Computed values

Compound & Space group & Theory & ΔH$_f$ [eV per atom] \\
\hline
KBaBiUO$_7$ & Imma & HSE06 hybrid DFT & -2.36 \\